Computed values

Calculations on Si-site Mo at the Si-core 90° partial (Shockley type, basal plane) in SiC [P63mc] (4H polytype, Burgers vector 1/3⟨1-100⟩, line along ⟨11-20⟩, glide plane (0001), core structure: glide set, with the single-period reconstruction, one defect per 12.3 Å of line) with dielectric-dependent r2SCAN hybrid on r2SCAN geometries (remark: the same calculation in r2SCAN missed its lab check in Si) yield a binding energy to the dislocation (positive if they attract, charge 0) of 1.05 eV.